* RbRhO2 [R-3m]: PBEsol+DMFT largest lasting moment of a d shell in the paramagnet 0.036 μB, largest instantaneous moment of a d shell 1.023 μB
* MnGaSi [I4/mmm], (001)-plane biaxial strain: +1%: PBEsol+DMFT largest lasting moment of a d shell in the paramagnet 0.283 μB, largest instantaneous moment of a d shell 1.823 μB, mass enhancement of the quasiparticles 1.297
* Fe4Al3 [I4/mmm]: PBEsol+DMFT largest lasting moment of a d shell in the paramagnet 1.559 μB, largest instantaneous moment of a d shell 2.210 μB, mass enhancement of the quasiparticles 3.676
* CoInO4 [P21/c]: PBEsol+DMFT largest lasting moment of a d shell in the paramagnet 1.777 μB, largest instantaneous moment of a d shell 2.213 μB
* Mo2GaC MAX phase [P63/mmc]: PBEsol+DMFT largest lasting moment of a d shell in the paramagnet 0.110 μB, largest instantaneous moment of a d shell 1.747 μB, mass enhancement of the quasiparticles 1.096
* HfTiCN [Pmma]: PBEsol+DMFT largest lasting moment of a d shell in the paramagnet 0.088 μB, largest instantaneous moment of a d shell 1.480 μB, mass enhancement of the quasiparticles 1.089
* MnCu4In [F-43m]: PBEsol+DMFT largest lasting moment of a d shell in the paramagnet 3.732 μB, largest instantaneous moment of a d shell 3.830 μB
* Ti2TaSi6 [C222]: PBEsol+DMFT largest lasting moment of a d shell in the paramagnet 0.085 μB, largest instantaneous moment of a d shell 1.631 μB, mass enhancement of the quasiparticles 1.069
* NiCu5 [C2/m]: PBEsol+DMFT largest lasting moment of a d shell in the paramagnet 0.120 μB, largest instantaneous moment of a d shell 0.959 μB, mass enhancement of the quasiparticles 1.287
* Ti2VC [P63/mmc]: PBEsol+DMFT largest lasting moment of a d shell in the paramagnet 0.921 μB, largest instantaneous moment of a d shell 2.248 μB, mass enhancement of the quasiparticles 1.529
* YNi2GeP [I4mm], lattice parameters set to YRu2GeP values: PBEsol+DMFT largest lasting moment of a d shell in the paramagnet 0.046 μB, largest instantaneous moment of a d shell 0.982 μB, mass enhancement of the quasiparticles 1.188
* VPt3 [Pm-3m], under uniaxial strain of +3% in the [001] direction: PBEsol+DMFT largest lasting moment of a d shell in the paramagnet 1.381 μB, largest instantaneous moment of a d shell 2.226 μB, mass enhancement of the quasiparticles 2.128
* PdNi5 [P-6m2]: PBEsol+DMFT largest lasting moment of a d shell in the paramagnet 0.468 μB, largest instantaneous moment of a d shell 1.050 μB, mass enhancement of the quasiparticles 2.547
* CoPtW2P4 [P-3m1], lattice parameters set to CoNiW2P4 values: PBEsol+DMFT largest lasting moment of a d shell in the paramagnet 0.081 μB, largest instantaneous moment of a d shell 1.289 μB, mass enhancement of the quasiparticles 1.059
* RhAsO4 [Cmmm], lattice parameters set to RhSbO4 values: PBEsol+DMFT largest lasting moment of a d shell in the paramagnet 0.042 μB, largest instantaneous moment of a d shell 1.083 μB
* Mo3N2 [R-3m]: PBEsol+DMFT largest lasting moment of a d shell in the paramagnet 0.095 μB, largest instantaneous moment of a d shell 1.732 μB, mass enhancement of the quasiparticles 1.123